compound	symmetry	case	method	remark	result
fragmentation of adsorbed Si3H8 into adsorbed SiH3SiHSiH3 and one hydrogen adatom on the Si-terminated (111) face of C54 TiSi2 precovered with bromine at an areal density of 8.8 atoms/nm²	-	1.36 nm² surface supercell	harmonic transition-state theory on optB88-vdW//rev-vdW-DF2	the same calculation in rev-vdW-DF2 missed its lab check on clean surfaces' barriers; the surface itself rearranges; the layer rearranges into a lower form than its reference; it may split as it lands; the layer has a lower arrangement that the search missed; counts from the reactant's rearranged layer; the top may be too high, as its layer is in a higher form than the reactant's; the search may have missed a lower arrangement of the layer; may include a further rebuilding of the surface; the layer is metastable	log10 of the forward rate constant in s⁻¹ (200 °C) -11.0; log10 of the forward rate constant in s⁻¹ (300 °C) -7.1; log10 of the forward rate constant in s⁻¹ (400 °C) -4.4
borosilicate glass (Si30B8O72 model, Si:B = 15:4)	-	one He atom, at one cell's bottleneck, in a ring of 8 Si, 2 B and 10 O atoms, centred 1.99 Å from the nearest atom of the undisturbed glass, closest contact He to O 2.23 Å	r2SCAN+rVV10	the glass is a bond-switching model	length of the hop over the barrier 5.1 Å; largest net move of an atom of the glass in the hop over the barrier 0.1 Å; barrier of that single hop from its shallower side (at coarser settings) 0.31 eV; barrier of that single hop from its deeper side (at coarser settings) 0.42 eV
amorphous InZnO_x (In/Zn = 2/1)	-	O atom (neighbours In at 2.07 Å (which has 5 O), In at 2.12 Å (5 O), In at 2.16 Å (5 O)), quenched, defect-free, sample ID 7, 1 eV broadening applied, energy calibrant: measured ZnO peak	r2SCAN with a full core hole	such values missed their lab check; a learned potential made the glass	onset of the O K-edge absorption (where the cross-section reaches 0.25 Mb) 531.36 eV; centroid of the O K-edge absorption (over 528 to 548 eV) 538.02 eV; peak energy of the O K-edge absorption (1st of 4 peaks) 533.1 eV; peak energy of the O K-edge absorption (2nd of 4 peaks) 535.6 eV; peak energy of the O K-edge absorption (3rd of 4 peaks) 537.3 eV; peak energy of the O K-edge absorption (4th of 4 peaks) 546.0 eV
layered hexagonal (held flat) ZnO with Be on 8.33% of the cation sites	-	clamped to the wurtzite phase's (0001) plane at -1% biaxial strain, one quasi-random Zn44Be4O48 cell	HSE06 on r2SCAN+rVV10 geometries	not checked against measurements	energy relative to the wurtzite film 303.1 meV per formula unit
amorphous GaZnO_x (Ga/Zn = 2/1)	-	O atom (bonded to 2 Ga and 1 Zn; 2.20 Å from the defect) at an O vacancy with one H 4.1 Å away (charge -1; as H on metal; the missing O was bonded to 2 Ga and 1 Zn; the metals nearest to the vacant site are Zn at 1.3 Å, Ga at 1.4 Å, Ga at 2.5 Å, Ga at 3.3 Å and Ga at 3.7 Å)	HSE06 on r2SCAN geometries	such values missed their lab check; a learned potential made the glass; metals trap two of the electrons; includes a lasting rearrangement of the glass	quadrupole coupling C_Q of ¹⁷O 4.81 MHz
initially adsorbate-free Mo(100) slab with S added at an areal density of 2.5 nm⁻²	-	recoil ejection of Mo from the surface, outward normal kick of 7.046 eV, Mo site with 9 Mo-Mo and 1 Mo-S bonds to the surface, 0.98 Å down from the uppermost atom, 0.79 nm² surface cell at 0 K, one trajectory	r2SCAN molecular dynamics	-	gain in potential energy (at 162.98 fs) 5.93 eV; gain in potential energy (at 209.69 fs) 6.20 eV; gain in potential energy (at 260.65 fs) 6.26 eV
SiO2 on a 4H-SiC(11-20) substrate	-	Si on C's site (charge +2; 2.6 Å into the 4H-SiC from the interface; nearest its centre are Si at 0.0 Å, C at 1.9 Å and C at 1.9 Å) in a stack	PBEsol on HSE06 geometries	atoms' shifts narrowly missed their lab check; one small model of the interface; includes a wider rearrangement of the stack; atoms move off their sites	initial-state Si 2p binding-energy shift caused by the defect (one atom 3.3 Å from the defect's centre) 0.96 eV; initial-state C 1s binding-energy shift caused by the defect (one atom 3.3 Å from the defect's centre, the lower in value of 2 sorts there) 0.35 eV; initial-state C 1s binding-energy shift caused by the defect (one atom 3.3 Å from the defect's centre, the higher in value of 2 sorts there) 0.44 eV
one O2 molecule on pristine freestanding 1L InSe	-	-	RPBE-D3(0) on r2SCAN+rVV10 geometries	r2SCAN+rVV10 missed its lab check on the few such cases measured; the molecule can also react with the sheet	adsorption energy (in its physisorption well, negative if bound) -0.073 eV
polar orthorhombic (Pca21) Hf0.5Zr0.5O2 with Li on 6.25% of the cation sites and compensating vacancies on 4.69% of the O sites	-	stress-free, one quasi-random Hf15Zr15Li2O61 cell	r2SCAN+rVV10	the polar phase is strongly distorted	density 7.812 g/cm³; effective polar phonon frequency 239 cm-1
InN(0001) with co-adsorbed H on surrounding sites	-	reaction H2(g) + C2H5* → H* + C2H6(g) (exchange with a surface group; the molecule's H atom bonds to the surface group's C atom, and the rest of the molecule stays on the surface) at a surface In atom, 75% H coverage of the top-layer atoms, H bonded to a neighbouring In, lateral cell area 1.30 nm²	RPBE//r2SCAN+rVV10	not checked against measurements	activation barrier (from the adsorbed state) 0.98 eV; transition-state energy (relative to the separated reactants) 1.01 eV; reverse barrier (from the adsorbed products) 1.51 eV
clean Pt(111)	-	C atom (in C2H5; bonded to 3 H and C) of the adsorbed product of the step ZnEt2 → ZnEt* + Et*, coverage 0.94 × 10¹⁴ cm⁻²	r2SCAN ΔSCF on r2SCAN+rVV10 geometries	not checked against measurements; the program warned about the relaxation's electronic state; the product may have lower forms	core-level C 1s binding-energy shift (relative to C bonded to 3 H and C in gaseous ZnEt2, after adding the adsorbate-free surface's work function) -1.08 eV; initial-state part of the C 1s shift (relative to C bonded to 3 H and C in gaseous ZnEt2, after adding the adsorbate-free surface's work function) 1.10 eV; final-state (screening) part of the C 1s shift (relative to C bonded to 3 H and C in gaseous ZnEt2, after adding the adsorbate-free surface's work function) -2.18 eV
ZnTe	F-43m	complex formed by a nitrogen-on-tellurium substitution and an aluminum-on-zinc substitution, charge 0, C3v symmetry, atom: the defect's Al, with 1 N, 3 Te and 3 Zn as neighbours	r2SCAN	further local modes may be missing	single-atom (Einstein) wavenumber (stiffest axis, with all other atoms held) 397 cm-1; single-atom (Einstein) wavenumber (middle axis, with all other atoms held) 249 cm-1; single-atom (Einstein) wavenumber (softest axis, with all other atoms held) 249 cm-1
CH3C(CH3)NCHCHN on the Al-terminated (100) surface of NiAl	-	-	rev-vdW-DF2	-	net Bader charge on the adsorbate -2.89 e; work function change on adsorption (one adsorbate per 1.0 nm²) -0.33 eV; highest harmonic wavenumber of the adsorbate 3047 cm-1
WSe2 in the monolayer limit	-	one impact of a neutral 5 eV H atom, incidence angle 0°, b = 0.51 Å from the topmost Se and b = 1.48 Å from W 1.7 Å below the top, T_slab = 0 K, depth below the uppermost host atom, negative above	r2SCAN molecular dynamics	one trajectory, not a mean	depth of the projectile (at 11.4 fs) -1.12 Å; depth of the projectile (at 13.5 fs) -1.34 Å; depth of the projectile (at 17.6 fs) -1.79 Å; depth of the projectile (at 21.7 fs) -2.27 Å; depth of the projectile (at 25.8 fs) -2.74 Å; depth of the projectile (at 29.9 fs) -3.20 Å
cubic GaAs	-	tantalum-on-gallium substitution, charge +1, spin 1/2, about D2d symmetry, nucleus: As with 4 Ga at 2.44 to 2.46 Å, 6.2 Å from the atom with the most spin, mean of 8 alike	DD-PBE0 on HSE06 geometries	-	quadrupole coupling eQVzz/h of ⁷⁵As 8.59 MHz; net spin on the atom (in its Voronoi cell) 0.003 electrons
zinc-blende ZnS(110) with 1 ML of H2S (one per surface Zn), one-third dissociated into SH and H	-	band of the umbrella of CH3 bonded to Si (3 modes per cell) at the reacting site after the step S-H* + SiMe3(NMe2) → S-SiMe3* + HNMe2, 1.2 nm² supercell	PBEsol	not checked against measurements; the product may have lower forms; rough, from few k-points	infrared intensity (per cell, summed over both in-plane directions) 46 km/mol